Computed values

[DFT (LDA)] Hf-Ti-Mg compound HfTi2Mg (space group P4/mmm): mean atomic volume = 18 Å^3/atom